Simulation summary

LaRhO3 in Cmcm was studied in r²SCAN, where its electron effective mass m* equals 1.80 m₀.

Within r²SCAN, YScAu in Pnma is found to have an electric field gradient V_zz at Y of -2.31 ×10²¹ V/m², an EFG asymmetry parameter η at the Y site of 0.85, an electric field gradient V_zz at Sc of 1.75 ×10²¹ V/m², an EFG asymmetry parameter η at the Sc site of 0.44, a Sc NQCC (absolute value) of 9.33 MHz and a highest ν_NQR(Sc) of 1.96 MHz.

Within r2SCAN+rVV10, TlSn5Br12 in C2/m is found to have a magnetic moment of 0.06 μB per atom.

ScPuBr4 in P-1 was studied in r2SCAN+rVV10, where its hole DOS mass m_dh equals 7.1 m₀, its VB effective density of states at 300 K equals 4.7e+20 cm⁻³ and its energy separation to the next valence band of the same spin equals 0.18 eV.

Within r²SCAN, LaMgSi in P4/nmm is found to have an electric field gradient V_zz at La of 6.67 ×10²¹ V/m², an EFG asymmetry parameter η at the La site of 0.00, a La NQCC (absolute value) of 33.2 MHz, a highest ν_NQR(La) of 7.12 MHz, an electric field gradient V_zz at Mg of -0.50 ×10²¹ V/m² and an EFG asymmetry parameter η at the Mg site of 0.00.

Within r²SCAN, Ba3Sr4Au4 in Immm is found to have an electric field gradient V_zz at Sr of 2.08 ×10²¹ V/m², an EFG asymmetry parameter η at the Sr site of 0.59, a Sr NQCC (absolute value) of 15.3 MHz and a highest ν_NQR(Sr) of 2.48 MHz.

SmMoO4F in P21/c was studied in r²SCAN, where its E(VB) − E(VB−1) equals 0.00 eV.

C5H6O3 in P212121 was studied in r2SCAN+rVV10, where its energy above the ground-state hull equals 186 meV per atom, its energy of cohesion equals 4.86 eV/atom and its density ρ equals 1.57 g cm⁻³.

Sc4NiRh3 in P4/mmm was studied in r²SCAN, where its absorption cross section per particle volume (C_abs/V) for a small sphere immersed in water, 400 to 700 nm equals 22 μm²/μm³ and its absorption cross section per particle volume (C_abs/V) for a small sphere immersed in water, 700 to 1350 nm equals 6.2 μm²/μm³.

VRh6Ir2 in C2/m was studied in r²SCAN, where its average Bader charge of V equals 1.27 e, its average Bader charge of Rh equals -0.08 e and its average Bader charge of Ir equals -0.38 e.

Within r2SCAN+rVV10, C14H13BClF2N3O in P-1 is found to have a calculated smallest direct gap of 1.78 eV.

Within r²SCAN, Rb3Pa2H2O5 in I4/mmm is found to have a site-projected magnetic moment of Pa of 0.40 Bohr magnetons.

Within r²SCAN, Mg6Ga5Sn in Cmmm is found to have a ⟨V_Bader⟩(Mg) of 6.9 Å³, a ⟨V_Bader⟩(Ga) of 30.5 Å³ and a ⟨V_Bader⟩(Sn) of 37.8 Å³.

Zr3SiO in Cmcm was studied in r²SCAN, where its real permittivity ε′ at 633 nm equals 3.3 and its imaginary permittivity ε″ at 633 nm equals 20.

HgGaSCl in P3m1 was studied in r2SCAN+rVV10 shifted to the HSE06 gap, where its calculated E_onset − E_g equals 0.89 eV, its direct absorption onset at α = 10 μm⁻¹ equals 2.63 eV, its α_direct at λ = 589 nm equals 0.00 per μm and its ideal PCE at 0.5 μm absorber thickness (direct transitions only) equals 9.0 %.

Sr2Ca6IrPd in Fm-3m was studied in r²SCAN, where its plasma frequency ω_p equals 3.27 eV, its RMS Fermi velocity equals 4.76 ×10⁵ m/s and its interconnect figure of merit ρλ equals 22.8 ×10⁻¹⁶ Ω m².